Simulation summary

## Pt3Si (C2/m), Ir substituting for Pt (site 2 of 3), 1 in 24
r2SCAN+SOC results
electronic DOS in a window of about ±0.4 eV centered on the Fermi energy: 0.357 states/eV per atom

## CaAu2Zn5 (Immm), neutral C interstitial, 24-atom cell, from the pure elements
r²SCAN results
formation energy E_f: 2.43 eV

## CuMoTi (100) (P4/nmm, tetragonal), 4.7 Å film
DFT-LDA results
work function φ: 4.00 eV

## Cu₃NiCo (112̄0) (R3m, rhombohedral), 3.7 Å film
r²SCAN results
average nearest-neighbour interatomic distance: 2.373 Å
film thickness t from the outermost nuclear positions: 2.427 Å
smallest interatomic separation: 2.182 Å

## AgCa₂N (Cmcm, orthorhombic)
optB88-vdW results
remark: doubtful: it includes the strain energy of another functional's geometry
E_form: -0.82 eV per atom

## cubic magnesium peroxide, Lu incorporated on the Mg sublattice (Lu_Mg), 1 in 16
r²SCAN results
net magnetic moment of the simulation cell (spin only): 1 Bohr magnetons
largest atomic spin magnetic moment: 0.077 Bohr magnetons

## lithium hexatitanate (Li₂Ti₆O₁₃) (C2/m, monoclinic), Ta incorporated on the Ti sublattice (Ta_Ti) (site 2 of 3), 1 in 12
GGA-PBEsol results
net magnetic moment of the simulation cell (spin only): 1 Bohr magnetons
largest atomic spin magnetic moment: 0.142 Bohr magnetons

## Ca2Pt4Zn3Sn (P-4m2), Al substituting for Zn (5-fold site), 1 in 12
HISS results
electronic DOS in a window of about ±0.4 eV centered on the Fermi energy: 0.273 states/eV per atom

## Cu2HfAs2 (P-3m1), S substituting for As, 1 in 18
GGA-PBEsol results
ΔE_sub: -0.21 eV

## PdBiSe (P213), (001) surface, 6.4 Å film
MGGAC results
E_vac − E_VBM: 4.93 eV

## AuMgSb, (110) slab, about 11 Å thick (on the ordered crystal's own axes), with Cd for the outermost Mg
GGA-PBEsol results
work function φ: 4.50 eV

## MgBa₂S₂I₂ (I4/mmm, tetragonal), Cl incorporated on the I sublattice (Cl_I), 1 in 18
r2SCAN0 results
computed max. energy gap near EF: 4.288 eV
computed highest occupied to lowest unoccupied eigenvalue gap: 4.288 eV

## Li2TlCl3, (010) film, about 8 Å thick (on the ordered crystal's own axes), with In for the outermost Tl
HSE results
E_vac − E_VBM: 6.82 eV

## Ti₅Ge₃O (P6₃/mcm, hexagonal), neutral missing O atom (v_O), 36-atom cell
GGA-PBEsol results
electronic DOS in a window of about ±0.4 eV centered on the Fermi energy: 0.593 states/eV per atom

## InZnCa (Pnma, orthorhombic), neutral missing Ca atom (v_Ca), 24-atom cell, from the pure elements
r²SCAN results
formation energy E_f: 2.40 eV

## InAl5 (P4/mmm)
HSE results
remark: doubtful: it includes the strain energy of another functional's geometry
E_form: 0.09 eV per atom